Computed values

Task: estimate the r²SCAN result for NaZnUN3 (P21/m).
Answer: electron effective mass m* 7.50 m0

Task: estimate the r2SCAN+U result for CuMgP4O12 (C2/c).
Answer: magnetic moment on the copper atom 0.80 μ_B